According to transition-state theory on HSE06-D3(BJ)//r2SCAN+rVV10, NH3 adsorbed on a full inhibitor layer of (dimethylamino)trimethylsilane (bound by SiMe3(NMe2) + H* → SiC3H9* + C2H7N; 0.7 per nm²) on methylated amorphous SiO₂ with 2.8 Si-CH₃/nm² and 1.4 OH/nm² (model of SiOCH) (1.45 nm² cell) (remark: r2SCAN+rVV10 missed its lab check on layers' densities and losses; one patch of a glass that a learned potential made; the slab may have a lower form) has a Arrhenius activation energy of molecular desorption (250 °C) of 0.25 eV, a log10 of the rate constant of molecular desorption in s⁻¹ (150 °C) of 11.0, a log10 of the rate constant of molecular desorption in s⁻¹ (250 °C) of 11.6, a log10 of the rate constant of molecular desorption in s⁻¹ (350 °C) of 12.0 and a log10 of the rate constant of molecular desorption in s⁻¹ (450 °C) of 12.2.
At the LAK with a full core hole on r2SCAN geometries level, an O atom (neighbours Ga at 1.86 Å (which has 5 O), Ga at 1.88 Å (6 O), In at 2.07 Å (4 O); 3.52 Å from the defect) at an O vacancy (charge 0; the missing O was bonded to 1 In and 3 Ga; nearest metals In at 1.5 Å, Ga at 1.6 Å, Ga at 2.7 Å, Ga at 2.7 Å and Ga at 3.1 Å) in amorphous InGaO_x (In/Ga = 1/1) (1 eV broadening, energy scale calibrated to ZnO's measured peak) (remark: not checked against measurements; a learned potential made the glass; includes a lasting rearrangement of the glass) shows a peak cross-section of the O K-edge absorption (1st of 4 peaks) of 0.90 Mb, a peak cross-section of the O K-edge absorption (2nd of 4 peaks) of 0.88 Mb, a peak cross-section of the O K-edge absorption (3rd of 4 peaks) of 0.72 Mb and a peak cross-section of the O K-edge absorption (4th of 4 peaks) of 0.66 Mb.
At the r2SCAN+rVV10 level, the reaction Si-H + HF → Si-F + H2 of one molecule with one Si-H bond in Si₄₆N₃₂C₂₆H₂₈ model of a-SiCN:H at 21 at% H (at one 1.48 Å bond picked for a low product, with the attacked Si bonded to 1 H and 3 N, and the leaving H to 1 Si, at the transition state) (remark: the glass is a bond-switching model) shows an imaginary wavenumber with the rest of the glass held still of 748 cm-1, a distance from the attacked Si to the leaving H of 1.67 Å, a distance from the attacked Si to the molecule's F of 2.07 Å, a distance from the molecule's F to the transferred H of 1.18 Å and a distance from the leaving H to the transferred H of 0.98 Å.
At the HSE06 ΔSCF level, a Ga atom (bonded to 4 O at 1.82 to 1.90 Å; 2.9 Å from the defect's centre; 6.9 Å into the amorphous InGaZnO4 from the interface) at an O vacancy (charge +2; 5.2 Å into the amorphous InGaZnO4 from the interface) in a stack of amorphous HfO₂ film on amorphous InGaZnO₄ (remark: atoms' shifts narrowly missed their lab check; one small model of the interface; includes a wider rearrangement of the stack; atoms move off their sites) shows a core-level Ga 2p binding-energy shift (relative to the mean line inside the amorphous InGaZnO4 without the defect) of -0.02 eV.
At the LAK on r2SCAN geometries level, a Zn atom (neighbours O at 1.94, 2.01 and 2.35 Å; nearest metal Zn at 2.74 Å; 2.86 Å from the defect) with the most spin in its sphere at an O vacancy holding one H (charge 0; as H on metal; the missing O was bonded to 1 Ga and 3 Zn; nearest metals Ga at 1.9 Å, Zn at 2.4 Å, Zn at 2.6 Å, Ga at 2.8 Å and Zn at 2.9 Å) in amorphous GaZnO_x (Ga/Zn = 1/1) (remark: a learned potential made the glass; this form is never the stable one in HSE06) shows a net s spin on the atom (in its PAW sphere) of 0.078 electrons, a net p spin on the atom (in its PAW sphere) of 0.056 electrons and a net d spin on the atom (in its PAW sphere) of 0.002 electrons.
At the PBE0-D3(BJ) on r2SCAN+rVV10 geometries level, the reaction Si-C + H2 → Si-H + H-C of one molecule with one Si-C bond in organosilicate glass (SiCOH) with CH2 as a quarter of its bridges (modelled as Si32C16O48H32) (lowest found in a search over such bonds) (remark: the same calculation in r2SCAN+rVV10 missed its lab check on reaction energies; the glass is a bond-switching model) shows a reaction energy (from the free gas and the empty glass, negative if favourable) of -0.25 eV.
At the detailed balance with unit sticking on rev-vdW-DF2 level, AlBr adsorbed on Al/Sc-terminated Al3Sc(111) (remark: this method missed its lab check on binding energies) shows a log10 of the desorption rate constant in s⁻¹ (200 °C) of -5.0, a log10 of the desorption rate constant in s⁻¹ (300 °C) of -1.3 and a log10 of the desorption rate constant in s⁻¹ (400 °C) of 1.2.
According to ωB97X-D3(BJ), gaseous Ir(NMe2) (name: (dimethylamido)iridium) has a zero-point energy of 2.225 eV.